Calculated properties

We ran SCAN+rVV10 on Ti2Rh (I4/mmm) (-0.5% (100) biaxial strain) and found that its density of states within about 0.2 eV of the Fermi level is 0.414 states/eV per atom, its mean Fermi velocity is 4.379 10⁵ m/s, its energy relative to the unstrained cell is 0.743 meV/atom and its mean in-plane stress, positive in tension is -1.634 GPa.
When Ni3Sn (P63/mmc) (-0.8% (10-10) biaxial strain) is calculated with HSE06, the density of states within about 0.2 eV of the Fermi level is 0.319 states/eV per atom, the energy relative to the unstrained cell is 1.656 meV/atom and the mean in-plane stress, positive in tension is -2.679 GPa.
We ran rVV10 on Si2Te (Cmcm) (2 GPa) and found that its density of states within about 0.2 eV of the Fermi level is 0.208 states/eV per atom.
We ran BEEF-vdW on Gd2BiO2 (I4/mmm) (uniaxial ε_[001] = +1%, ε_⊥ = 0) and found that its density of states within about 0.2 eV of the Fermi level is 0.166 states/eV per atom, its spin polarisation near the Fermi level is -20.64 %, its largest spin moment on one atom is 6.741 μB, its energy relative to the unstrained cell is 0.362 meV/atom and its uniaxial stress, positive in tension is 0.875 GPa.
When BaSbSi (P-6m2) (with the lattice vectors of BaGeSi) is calculated with vdW-DF3-opt2, the density of states within about 0.2 eV of the Fermi level is 0.509 states/eV per atom.
We ran PBEsol on ScSi (Pnma) and found that its density of states within about 0.2 eV of the Fermi level is 0.498 states/eV per atom.
When HfTaNi4Si4 (Cmmm) (5 GPa) is calculated with PBEsol, the density of states within about 0.2 eV of the Fermi level is 0.547 states/eV per atom.
We ran WC on TiCoGe (P-62m) (+2.4% (0001) biaxial strain) (remark: doubtful: the average over energy may be far from the value at the Fermi level itself, and can even change the other way) and found that its density of states within about 0.2 eV of the Fermi level is 0.826 states/eV per atom.
When SrPdPt2O6 (Cmmm) (+4.5% biaxial strain in the (100) plane) is calculated with PBEsol, the density of states within about 0.2 eV of the Fermi level is 0.352 states/eV per atom, the energy relative to the unstrained cell is 40.52 meV/atom and the mean in-plane stress, positive in tension is 11.12 GPa.
When HfMoSi (P-62m) (with the lattice vectors of TaMoSi) is calculated with AM05, the density of states within about 0.2 eV of the Fermi level is 0.889 states/eV per atom.
When CaCo2GeP (I4mm) is calculated with BLYP, the density of states within about 0.2 eV of the Fermi level is 0.701 states/eV per atom.
When ordered Ta0.5Nb1.5Se (P4mm) (+3% (001) biaxial strain) is calculated with TPSS, the density of states within about 0.2 eV of the Fermi level is 0.555 states/eV per atom.
We ran PBEsol on ordered Pt3In0.5Al0.5 (P4/mmm) and found that its density of states within about 0.2 eV of the Fermi level is 0.714 states/eV per atom, its shear modulus (Hill average) is 82.66 GPa, its Young's modulus (Hill average) is 222.3 GPa, its elastic constant C11 is 314.3 GPa, its elastic constant C12 is 208.6 GPa and its elastic constant C13 is 195.8 GPa.
We ran PBEsol on NbCrN (P4/nmm) (+2% uniaxial strain along [001]) and found that its density of states within about 0.2 eV of the Fermi level is 0.362 states/eV per atom, its energy relative to the unstrained cell is 6.210 meV/atom and its uniaxial stress, positive in tension is 8.981 GPa.
We ran HSE06 on TaRuFeZn (F-43m) and found that its density of states within about 0.2 eV of the Fermi level is 0.766 states/eV per atom, its spin polarisation near the Fermi level is -32.49 % and its largest spin moment on one atom is 2.891 μB.
When Heusler Co2MnGa (uniaxial ε_[111] = +4.5%, ε_⊥ = 0) is calculated with WC, the density of states within about 0.2 eV of the Fermi level is 0.644 states/eV per atom, the mean Fermi velocity is 1.869 10⁵ m/s, the spin polarisation near the Fermi level is 64.47 % and the largest spin moment on one atom is 2.715 μB. When unstrained Co2MnGa (L21, Fm-3m) is measured, the ordered moment is 3 μB (for Mn).
When AgAl3 (C2/c) is calculated with r2SCAN, the density of states within about 0.2 eV of the Fermi level is 0.335 states/eV per atom.
We ran PBEsol on AgMnO2 (C2/m) (-2% biaxial strain in the (100) plane) (remark: not the ground state) and found that its density of states within about 0.2 eV of the Fermi level is 0.135 states/eV per atom, its spin polarisation near the Fermi level is 19.80 %, its largest spin moment on one atom is 3.283 μB, its energy relative to the unstrained cell is 5.895 meV/atom and its mean in-plane stress, positive in tension is -3.973 GPa.
When FeRhNi4 (Amm2) is calculated with HISS, the density of states within about 0.2 eV of the Fermi level is 0.300 states/eV per atom, the spin polarisation near the Fermi level is -17.73 % and the largest spin moment on one atom is 3.535 μB.
We ran TM on Hf4CN3 (Pmmm) and found that its density of states within about 0.2 eV of the Fermi level is 0.286 states/eV per atom.
We ran HISS on Ni2In (Fd-3m) (with the lattice vectors of Cu2In) and found that its density of states within about 0.2 eV of the Fermi level is 0.643 states/eV per atom, its spin polarisation near the Fermi level is -39.82 % and its largest spin moment on one atom is 0.703 μB.
When Ba2Ir2Zn (Immm) is calculated with HSE03, the density of states within about 0.2 eV of the Fermi level is 0.617 states/eV per atom.
When Pt3Ag (P4/mmm) is calculated with HSE06, the density of states within about 0.2 eV of the Fermi level is 0.936 states/eV per atom and the mean Fermi velocity is 4.426 10⁵ m/s.
We ran HSE06 on MnAg2AuS4 (I-42m) (+1% (001) biaxial strain) and found that its density of states within about 0.2 eV of the Fermi level is 0.324 states/eV per atom, its spin polarisation near the Fermi level is 76.98 % and its largest spin moment on one atom is 3.797 μB.
We ran BEEF-vdW on Ag2CuGeTe4 (I-42m) and found that its density of states within about 0.2 eV of the Fermi level is 0.540 states/eV per atom.
When Cr3N (P-6m2) is calculated with r2SCAN-L, the density of states within about 0.2 eV of the Fermi level is 1.162 states/eV per atom, the mean Fermi velocity is 1.853 10⁵ m/s, the spin polarisation near the Fermi level is -15.79 % and the largest spin moment on one atom is 0.632 μB.
When CuScSn (P63mc) (with the lattice vectors of CuTiSn) is calculated with HSE06, the density of states within about 0.2 eV of the Fermi level is 0.364 states/eV per atom.
When Zr4CuZn (P4/mmm) (with the lattice vectors of Ti4CuZn) is calculated with r2SCAN, the density of states within about 0.2 eV of the Fermi level is 0.755 states/eV per atom.
We ran HSE06 on Pd4Au (Immm) and found that its density of states within about 0.2 eV of the Fermi level is 0.959 states/eV per atom.
When CaMgZnAl (F-43m) (1.5 GPa) is calculated with HSE06, the density of states within about 0.2 eV of the Fermi level is 0.270 states/eV per atom and the mean Fermi velocity is 10.32 10⁵ m/s.
We ran LDA on ordered K0.5Cs0.5AlSi (P4mm) and found that its density of states within about 0.2 eV of the Fermi level is 0.121 states/eV per atom.
When Ca2LaCu (P4mm) is calculated with r2SCAN, the density of states within about 0.2 eV of the Fermi level is 1.192 states/eV per atom, the mean Fermi velocity is 2.356 10⁵ m/s, the Drude plasma energy (mean over directions) is 2.849 eV, the Drude plasma energy (in the basal plane) is 2.692 eV, the Drude plasma energy (along c) is 3.138 eV and the resistivity times mean free path, ρλ (mean over directions) is 18.17 10⁻¹⁶ Ω m².